{"formula": "Mo2SnC", "sg": "R3m", "xc": "RPA@r2SCAN", "E_f [eV/atom]": 0.01}
{"formula": "RhScBaO6", "sg": "P312, #149", "xc": "PBEsol", "E_f [eV/atom]": -1.75}
{"formula": "FeTaTi2", "sg": "P4/mmm, #123", "xc": "PBEsol", "E_f [eV/atom]": -0.19}
{"formula": "La2Ga2ZnCd", "sg": "P-3m1", "xc": "r2SCAN+rVV10", "E_f [eV/atom]": -0.57}
{"formula": "Pt2Sn2S6TeSe", "sg": "P1, #1", "xc": "rVV10", "E_f [eV/atom]": -0.45}
{"formula": "Bi2CuNaO2Se2", "sg": "P-4m2, #115", "xc": "HSE06", "E_f [eV/atom]": -0.79}
{"formula": "AgFe3Ti8", "sg": "P4/mmm, #123", "xc": "HSE06", "remark": "doubtful: it includes the strain energy of another functional's geometry", "E_f [eV/atom]": 0.04}
{"formula": "Ni5V", "sg": "F-43m, #216", "xc": "SOGGA", "E_f [eV/atom]": -0.04}
{"formula": "Pt2Pd3RuSi3", "sg": "Amm2, #38", "xc": "PBEsol", "E_f [eV/atom]": -0.66}
{"formula": "Ni5Pd4", "sg": "I4/m, #87", "xc": "r2SCAN", "E_f [eV/atom]": 0.08}
{"formula": "Zr3PtPdNiAl3", "sg": "P-62c", "xc": "MACE-MPA-0 (machine-learned potential)", "E_f [eV/atom]": -0.83}
{"formula": "Ge2H8NO2P", "sg": "P21/c", "xc": "r2SCAN+D3(BJ)-ATM", "E_f [eV/atom]": -0.45}